{"formula": "FeScSb2O6", "sg": "P21/c", "xc": "r2SCAN+U+rVV10", "crystal density [g/cm^3]": 5.38, "decomposition energy (negative if stable) [meV/atom]": 24}
{"formula": "MgSbTe", "sg": "P3m1", "xc": "r2SCAN+rVV10", "atomic volume [Å³/atom]": 32.3}
{"formula": "FeRh2Al3", "sg": "P-3m1", "xc": "r2SCAN", "crystal density [g/cm^3]": 7.45, "cohesive energy Ec [eV atom⁻¹]": 5.22, "density of states at the Fermi energy [per eV per atom]": 0.201}
{"formula": "Gd2CrNiSi4", "sg": "Pmmn", "case": "(102)-oriented surface", "xc": "r2SCAN", "surface energy [J/m^2]": 1.59}
{"formula": "Sc2Se3 (scandium(III) selenide)", "sg": "Fddd", "xc": "G0W0 from r2SCAN (with r2SCAN's spin-orbit coupling added)", "calculated Eg^dir (G0W0+SOC) [eV]": 1.89, "calculated difference between the direct and fundamental band gaps (G0W0+SOC) [eV]": 0.00}
{"formula": "Ge2Si3Se5", "sg": "Pnma", "xc": "r2SCAN+rVV10", "crystal density [g/cm^3]": 4.59, "decomposition energy (negative if stable) [meV/atom]": 309, "cohesive energy Ec [eV atom⁻¹]": 3.68}
{"formula": "Rh4Zn3Ge", "sg": "Im-3m", "xc": "r2SCAN", "E_form [eV atom⁻¹]": -0.54}
{"formula": "PbMgCd4O2(OH)6F4", "sg": "Pm", "xc": "r2SCAN+rVV10", "E_form [eV atom⁻¹]": -1.68}
{"formula": "Ti2P", "sg": "Pnnm", "case": "(120)-oriented surface", "xc": "r2SCAN", "surface energy [J/m^2]": 2.31}
{"formula": "W4Fe4Si3As", "sg": "P-43m", "case": "temperature: 300", "xc": "r2SCAN", "four-phonon contribution to the total scattering rate of heat-carrying phonons at 300 K (BTE, r2SCAN) [%]": 1.0, "thermal-conductivity-weighted median phonon mean free path at 300 K from r2SCAN BTE calculations [nm]": 129.4}
{"formula": "K4PbO4", "sg": "P-1", "xc": "DD-RSH-CAM with spin-orbit coupling", "calculated excess of the smallest direct bandgap over the fundamental bandgap at the DD-RSH-CAM level [eV]": 0.00}
{"formula": "AlGe5Bi2", "sg": "R-3m", "xc": "r2SCAN+rVV10", "E_form [eV atom⁻¹]": 0.12}